First-principles data

DFT-r2SCAN gives Nb2Ru2Zn in Cmcm, orthorhombic a formation energy of -0.25 eV atom⁻¹.
DFT-r2SCAN gives Ru2GaB in Cmcm, orthorhombic an ε_2 at 0.5 eV excluding the intraband (Drude) term of 22, an ε_2 at 0.75 eV excluding the intraband (Drude) term of 12, an ε_2 at 1 eV excluding the intraband (Drude) term of 13, an ε_2 at 1.25 eV excluding the intraband (Drude) term of 15, an ε_2 at 1.5 eV excluding the intraband (Drude) term of 18 and an ε_2 at 2 eV excluding the intraband (Drude) term of 25.
DFT-r2SCAN gives Er3Ir3Ga8 in Immm, orthorhombic a mean imaginary dielectric constant ε₂ due to interband transitions at wavelengths of 800 to 2500 nm of 31.
DFT-r2SCAN gives Bi2ZnSnO6 in P2_1/c, monoclinic an electron band mass of 0.89 m_0.